Computed values

r²SCAN predicts that intermetallic Mg₅InAl (P4/mmm, No. 123) has a reflectance (450 nm) of 80 %, a reflectance (550 nm) of 79 %, a reflectance (633 nm) of 78 % and a reflectance (650 nm) of 79 %.
r²SCAN gives Sr2Pt3CuSi4 (P-4m2) a reflectance (450 nm) of 45 %, a reflectance (550 nm) of 60 %, a reflectance (633 nm) of 65 % and a reflectance (650 nm) of 66 %.